Simulation summary

r2SCAN+rVV10 gives Sc2GeTe4 [R-3m, No. 166] (temperature: 300) a lattice thermal conductivity along c at 300 K by the Boltzmann equation in r2SCAN of 0.75 W/(m K).
r²SCAN gives AgZnGaTe3 [C222_1, No. 20] (temperature: 300) a lattice thermal conductivity along c at 300 K by the Boltzmann equation in r2SCAN of 3.10 W/(m K) and a rise in the lattice thermal conductivity in r2SCAN at 300 K with one isotope of each element of 0.83 %.
r2SCAN+rVV10 predicts that ordered Mg0.5Zn0.5S [Pna2_1, No. 33] (temperature: 300) has a lattice thermal conductivity along c at 300 K by the Boltzmann equation in r2SCAN of 13.68 W/(m K).
r²SCAN gives CaPbTe2 [R-3m] (temperature: 300) a lattice thermal conductivity along c at 300 K by the Boltzmann equation in r2SCAN of 1.40 W/(m K).
r²SCAN predicts that Mg2Cd3TeS4 [Cmc2_1, No. 36] (temperature: 300) has a lattice thermal conductivity along c at 300 K by the Boltzmann equation in r2SCAN of 4.09 W/(m K).
r²SCAN gives Y2ZrO5 [P2_1/c, No. 14] (temperature: 300) a lattice thermal conductivity along c at 300 K by the Boltzmann equation in r2SCAN of 1.57 W/(m K).